Cs1 Pt1 S2 [Cmcm, #63]
functional: r²SCAN+rVV10 shifted to the HSE06 gap
long-wavelength limit of the optical refractive index n∞: 3.40
refractive index at 589 nm: 1.41